Computed values

## orthorhombic KCe2Cl4F3 in Cmmm
r²SCAN+U shifted to the HSE06 gap results
threshold energy for direct absorption of 1 per micrometer: 6.52 eV
calculated optical absorption onset relative to E_g: 1.81 eV
threshold energy for direct absorption of 10 per micrometer: 7.48 eV
α_dir(589 nm): 0.00 per μm
maximum theoretical PV efficiency for a 0.5-micrometer-thick absorber (direct absorption only): 0.0 %

## CsPbBiI6 in P312
r²SCAN+rVV10 shifted to the HSE06 gap results
refractive index in the long-wavelength limit: 2.20
ε_inf: 4.82
index of refraction n for 589 nm light: 2.36
Δn (long-wavelength limit): 0.010
optical birefringence at 589 nm: 0.024
reciprocal dispersive power: 9.3

## triclinic CsCu2SnCl8 in P-1
r²SCAN+rVV10 shifted to the HSE06 gap results
refractive index in the long-wavelength limit: 2.15
ε_inf: 4.62
index of refraction n for 589 nm light: 1.94
Δn (long-wavelength limit): 0.583
optical birefringence at 589 nm: 0.309
threshold energy for direct absorption of 1 per micrometer: 0.96 eV

## hexagonal Ti2Ta in P6/mmm
r2SCAN results
optical reflectivity R at 450 nm: 55 %
optical reflectivity R at 550 nm: 59 %
optical reflectivity R at 633 nm: 61 %
optical reflectivity R at 650 nm: 60 %

## triclinic C20H23N3O6S2 in P1
r²SCAN+rVV10 results
calculated bandgap: 0.87 eV

## Cs2CuCl5 in I4mm
r²SCAN+rVV10 shifted to the HSE06 gap results
calculated optical absorption onset relative to E_g: 0.27 eV
threshold energy for direct absorption of 10 per micrometer: 1.37 eV
α_dir(589 nm): 38 per μm
maximum theoretical PV efficiency for a 0.5-micrometer-thick absorber (direct absorption only): 22.7 %

## CsRb2TiF7 in P4/mbm
r2SCAN results
V_zz at the Cs nucleus: -5.62 ×10²¹ V/m²
asymmetry parameter η of the Cs EFG tensor: 0.00
Cs quadrupolar coupling constant C_Q (absolute value): 0.466 MHz
highest-frequency Cs NQR line: 0.100 MHz
V_zz at the Rb nucleus: 0.94 ×10²¹ V/m²
asymmetry parameter η of the Rb EFG tensor: 0.00

## trigonal Ca2CuZn6 in P-3m1
r2SCAN results
V_zz at the Ca nucleus: 0.41 ×10²¹ V/m²
asymmetry parameter η of the Ca EFG tensor: 0.00
Ca quadrupolar coupling constant C_Q (absolute value): 0.408 MHz
highest-frequency Ca NQR line: 0.087 MHz
V_zz at the Cu nucleus: 0.19 ×10²¹ V/m²
asymmetry parameter η of the Cu EFG tensor: 0.00